Calculated properties

| formula | space group | case | method | remark | result |
|---|---|---|---|---|---|
| polar Pca2₁ phase of HfO2 with 3.12 cat.% Te | - | zero stress, single Hf31TeO64 SQS, single domain, axis 1 ∥ long axis, axis 3 ∥ P (fluorite reference) | r2SCAN+rVV10 | - | clamped-ion piezoelectric constant e33 0.63 C/m²; internal-strain part of the piezoelectric constant e33 -1.86 C/m²; clamped-ion elastic constant C33 449 GPa |
| bare (111) face of copper | - | RuO4 adsorbed on a full inhibitor layer of 2,2,6,6-tetramethyl-3,5-heptanedione (enol) (bound by Hthd → C11H19O2* + ½ H2; 1.3 per nm²), surface cell area 1.48 nm², p = 10 Pa | transition-state theory on r2SCAN+rVV10 | not checked against measurements; the inhibitors move aside, over an unknown barrier; with estimated vibrations | log10 of the equilibrium fractional coverage by the intact molecule, ignoring reactions (250 °C) 0.0 |
| polar o-phase (Pca21) Hf0.5Zr0.5O2 (101) film with 8 layers of metal ions and vacuum on both sides | - | P_s along c, interleaved Hf and Zr atomic layers, H⁺(ads) on the negative surface and OH⁻(ads) on the positive, 2 each per 37 Å² cell | r2SCAN+rVV10 | not checked against measurements; it may have no barrier to the lower form; sensitive to the arrangement of H; only metastable; the k-mesh can miss a band edge | electron affinity (from the bulk band edge, polarization's positive face) 1.36 eV; electron affinity (from the bulk band edge, polarization's negative face) 0.80 eV |
| electron-attachment-induced cleavage of vapor-phase TaF5(CO) into neutral TaF4(CO) and the atomic fluorine anion | - | - | r2SCAN-D4//ωB97X-D3(BJ) | not checked against measurements | thermochemical threshold energy at 0 K 2.52 eV |
| dissociative ionization of gaseous NiFCl into NiCl + F⁺ + 2 e⁻ by electron impact | - | - | ωB97M-V//ωB97X-D3(BJ) | not checked against measurements; an electronic state is unsure | thermochemical threshold energy at 0 K 22.05 eV |
| free-standing (110) film of 8 cation layers cut from zinc blende (F-43m) ZnO | - | clean slab, indexed to a 4.5 × 4.5 × 4.5 Å bulk cell | r2SCAN+rVV10 | not checked against measurements | spacing between cation layers 1 and 2 (counted from the surface, mean of both faces) 1.323 Å; spacing between cation layers 2 and 3 (counted from the surface, mean of both faces) 1.685 Å; spacing between cation layers 3 and 4 (counted from the surface, mean of both faces) 1.570 Å; spacing between cation layers 4 and 5 (counted from the surface, mean of both faces) 1.637 Å |
| gaseous LuCl | - | name: lutetium monochloride | ωB97M-V//ωB97X-D3(BJ) | - | ground-state spin multiplicity 1 |
| TiF3* on Si-terminated C54-TiSi2(111) precovered with 8.8 Si*/nm² | - | in-plane cell area 1.36 nm² | rev-vdW-DF2 | - | shortest bond from adsorbate Ti to surface Si 2.71 Å; longest Ti-F bond length within the adsorbate 1.79 Å |
| the gas-phase dissociation ZnCl(acac) → Zn(acac) + Cl | - | acac: acetylacetonato | r2SCAN-D4//ωB97X-D3(BJ) | not checked against measurements | bond dissociation energy at 0 K 4.56 eV |
| 1T-HfS2 | P-3m1 | As on Hf's site, with the pure elements as reservoirs | HSE | a hybrid suits this metal reservoir poorly; not checked against measurements | formation energy with Fermi level in mid gap 5.47 eV; most stable charge with Fermi level in mid gap -1 e; formation energy with Fermi level at valence band top (charge 0) 6.03 eV; formation energy with Fermi level at valence band top (charge -1) 6.39 eV |
| hydroxylated monoclinic HfO2(-111), with 2.3 terminal OH and 2.3 bridging OH per nm² | - | surface O atom (bonded to 3 Hf, and to Si of the adsorbate; 1.0 Å below the adsorbate-free surface's top heavy atom) beside the adsorbed product of the step O-H* + Si(nPr)Cl3 → O-Si(nPr)Cl2* + HCl, coverage 0.76 per nm² | PBEsol ΔSCF on r2SCAN+rVV10 geometries | its lab check passed, but had no case like this; the product may have lower forms | core-level O 1s binding energy (from the vacuum level of the adsorbate-free surface, calibrated to one measured line) 535.81 eV; core-level O 1s binding-energy shift (relative to the substrate's own line) 0.46 eV |
| an O vacancy in amorphous InGaZnO4 (cooled at 270 K/ps) | - | 168-atom sample no. 1, Fermi level at the conduction band minimum, against ½O2 | HSE06 (relaxed in HSE06) | a learned potential made the glass; not checked against measurements | formation energy at the most stable site (charge 0) 2.64 eV |